Calculated properties

Task: estimate the HSE06 on r2SCAN geometries result for interstitial F at the Si core of the 90° Shockley partial in SiC (F-43m) (Burgers vector 1/6⟨112⟩, line along ⟨110⟩, glide plane (111), core structure: glide set, with the double-period reconstruction, one defect per 12.3 Å of line) (remark: the same calculation in r2SCAN missed its lab check in Si).
Answer: Eb to the dislocation (q = +1, Eb > 0 attractive) 4.15 eV and Eb to the dislocation (q = -1, Eb > 0 attractive) 2.34 eV

Task: estimate the DD-PBE0 on HSE06 geometries result for K at the Ga position (KGa) in beta-gallium(III) oxide (charge -1, spin 1/2, on the Ga site with 6 O at a mean 2.00 Å, about C1 symmetry, nucleus: Ga with 6 O at 1.94 to 2.08 Å, 4.13 Å from the atom with the most spin) (remark: this charge is never the stable one; the isotropic part lacks core polarization).
Answer: gallium-69 contact hyperfine constant -10.8 MHz and axial hyperfine coupling constant b of ⁶⁹Ga (with A∥ = a + 2b) 1.01 MHz

Task: estimate the RPBE//r2SCAN+rVV10 result for the etch step *Ga + *OH + HF(g) + NH3(g) → *Ga-F + H2O(g) + NH3(g) (HF turning OH into H2O, with NH3 as the proton's relay) on GaN(10-10) facet whose top Ga atoms each carry one OH and whose top N atoms each carry one H (0.99 nm² supercell) (remark: not checked against measurements; a higher saddle may lie on the way; the saddle covers only a later part of the step; the saddle covers only part of the step).
Answer: activation energy of the reverse reaction starting from the adsorbed products 0.18 eV

Q: What does PBE0-D3(BJ)/SMD//B3LYP-D4 with 12 explicit outer waters give for the aqueous equilibrium [Hf(OH)4(H2O)2] + C7H6O3 ⇌ [Hf(C7H4O3)(OH)2(H2O)3] + H2O (ligand, in any protonation state: salicylate) (remark: not checked against measurements, and ωB97M-V/SMD's mean absolute error on binding constants is 2.5 log units)?
A: The decimal logarithm of the equilibrium constant K at 25 °C is 4.7.